The band of the Ge-Si stretch of SiH bonded to Ge and two Si (mixed with the motion of the slab's own bonds; one mode per cell) at the reacting site after the step SiH2* → SiH* + H* (bridging neighbouring atoms of two dimers in one row (Si and Ge)) on (001)-oriented silicon (2×1 surface, bare apart from the active site) (slab model with a cell area of 2.4 nm²) was studied in DFT (PBEsol) (remark: not checked against measurements; the product may have lower forms; less sure, as it couples to atoms that were held), where its infrared intensity per cell for polarization perpendicular to the surface equals 0.3 km/mol.

Within DFT (PBEsol), the band of the O-H stretch of hydrogen-bonded OH bonded to Si (the lower in wavenumber of 2 such; one mode per cell) at the reacting site after the step O-H* + SiMe2(NMe2)2 → O-SiMe(NMe2)2* + CH4 on low-cristobalite SiO2(101) (single-silanol coverage: 4.9 nm⁻²) (slab model with a cell area of 1.6 nm²) (remark: not checked against measurements; the product may have lower forms; rough, from few k-points) is found to have an infrared intensity per cell, sum of the two in-plane polarizations of 1400 km/mol.

Within rev-vdW-DF2, the band of the rock of NH2 bonded to Si (the 3rd highest in wavenumber of 3 such; one mode per cell) at the reacting site after the step N-H* + Hf(NMe2)4 → N-Hf(NMe2)3* + HNMe2 on β-Si3N4(0001) with 6.0 NH2/nm² and 6.0 NH/nm² (slab model with a cell area of 1.5 nm²) (remark: not checked against measurements; the product may have lower forms; less sure, as it couples to atoms that were held) is found to have an infrared intensity per cell for polarization perpendicular to the surface of 1.6 km/mol.

The band of the O-H stretch of OH bonded to two Al (the lower in wavenumber of 2 such; one mode per cell) at the reacting site before the step O-H* + SiMe2(NMe2)2 → O-SiMe2(NMe2)* + HNMe2 on hydroxylated (0001) surface of α-Al2O3 at a bridging OH coverage of 15.3 nm⁻² (slab model with a cell area of 1.4 nm²) was studied in DFT (PBEsol) (remark: not checked against measurements), where its infrared intensity per cell for polarization perpendicular to the surface equals 6.8 km/mol.